Computed values

Hf (Ibam, orthorhombic) by LDA+SOC (remark: doubtful: it includes the strain energy of another functional's geometry) => energy with respect to the hexagonal close-packed structure 31.95 meV atom⁻¹
fcc Cd by r2SCAN+D3(BJ) (remark: doubtful: it includes the strain energy of another functional's geometry) => energy with respect to the hexagonal close-packed structure 28.63 meV atom⁻¹